| Compound | System | Functional | Remark | Result |
|---|---|---|---|---|
| F-43m SiGe host with gallium incorporated at 3.7% of the germanium lattice positions (8.7×10²⁰ cm⁻³) | atomically ordered alloy, neutral dopants on a regular lattice, r2SCAN cell of the dopant-free crystal, SOC off | HSE06 on r²SCAN geometries | this method missed its lab check | computed Δ(E_C − E_V) of the pristine host with the same density p of jellium-compensated holes -0.012 eV; optical mass m_opt with the acceptors replaced by host atoms and jellium at the same hole count 0.326 m₀; unscreened ħω_p (undoped host, same hole concentration in jellium) 1.92 eV |
| Nb-doped InGaZnO4 (R3m, 25% of Zn sites substituted, 3.1×10²¹ cm⁻³) | host crystal with unmixed Ga and Zn layers at its undoped r2SCAN lattice constants, regularly spaced neutral dopants, without spin-orbit effects | HSE06 on r²SCAN geometries | this method missed its lab check | computed band gap change of the undoped host at the same electron concentration in a jellium background -0.244 eV; absorption-edge blueshift for the pristine host with as many added electrons and a uniform compensating background 1.878 eV; m*_opt (undoped host + jellium, same electron concentration) 0.610 m₀; bare plasma frequency ω_p of the dopant-free host with equally many electrons in jellium 2.63 eV |
| 3C polytype of SiC (F-43m) in which antimony substitutes for 1.56% of the carbon atoms (7.6×10²⁰ dopants per cm³) | neutral dopants on a regular lattice, r2SCAN cell of the dopant-free crystal, SOC off | LAK on r²SCAN geometries | the same calculation in HSE06 missed its lab check | computed band gap change of the undoped host at the same electron concentration in a jellium background -0.025 eV; m*_opt (undoped host + jellium, same electron concentration) 0.350 m₀; bare plasma frequency ω_p of the dopant-free host with equally many electrons in jellium 1.72 eV |
| 2H-MoS2 (P63/mmc) with As on 2.08% of the S sites (7.7×10²⁰ cm⁻³) | bulk layered crystal, periodic array of neutral dopants, at the undoped r2SCAN+rVV10 lattice, no spin-orbit coupling | HSE06 on r²SCAN+rVV10 geometries | this method missed its lab check | computed Δ(E_C − E_V) of the pristine host with the same density p of jellium-compensated holes -0.056 eV; optical mass m_opt with the acceptors replaced by host atoms and jellium at the same hole count 0.774 m₀; unscreened ħω_p (undoped host, same hole concentration in jellium) 1.17 eV |